Simulation summary

Q: What does DFT (LDA) give for Mo6NiRh in Pm-3, No. 200 (+2% biaxial strain parallel to (110), zero out-of-plane strain)?
A: The near-Fermi-level density of states (DOS, window half-width ≈ 0.2 eV) is 1.326 states/eV per atom.

Q: What does DFT-PBE give for Mg2CdWTe6 in I4/m, No. 87 (remark: doubtful: it includes the strain energy of another functional's geometry)?
A: The total-energy difference E − E_Imm2 is 164.1 meV per atom.

Task: estimate the EAM (force field) result for Co2Ag2Al3 in Cm, No. 8 ([001] axis strained uniaxially by -1%) (remark: doubtful: it relaxed to a cell whose proportions differ from the given one's by over 8%).
Answer: total energy per atom referenced to zero strain 0.731 meV per atom and axial stress under uniaxial loading (tensile positive) -1.576 GPa

Q: What does PET-OMAD-S (machine-learned potential) give for IrRuGe2 in Pmc21?
A: The arithmetic mean of the Voigt and Reuss shear moduli is 82.73 GPa and the Young's modulus E in the Hill approximation is 217.6 GPa.

Q: What does DFT (LDA) give for YSc2N3 in P21/m (remark: doubtful: it includes the strain energy of another functional's geometry)?
A: The ΔEf is -2.20 eV per atom.

Task: estimate the DFT-PBEsol result for Fe4Ni in Fmmm, No. 69 (-1% (001) biaxial strain).
Answer: volume 10.7 Å³/atom

Q: What does SevenNet-l3i5+D3(BJ) (machine-learned potential) give for Y2HfTiO7 in Cm, No. 8 (remark: without LO-TO splitting)?
A: The highest Γ-point phonon frequency is 857 1/cm.

Q: What does DFT-PBEsol give for BaGeO3 in P212121?
A: The volume is 16.7 Å³/atom.